Simulation summary

With DFT-PBEsol, we obtain for the band of the O-H stretch of hydrogen-bonded OH bonded to Si (one mode per cell) at the reacting site after the step O-HfI3* + H2S → O-HfI2(SH)* + HI (earlier: HfI4 binds at O-H and loses I as HI) on α-cristobalite SiO2(101) with 4.9 single silanols per nm² (1.6 nm² cell) (remark: the product may have lower forms) a mean length of the bonds involved in the stretch of 0.998 Å.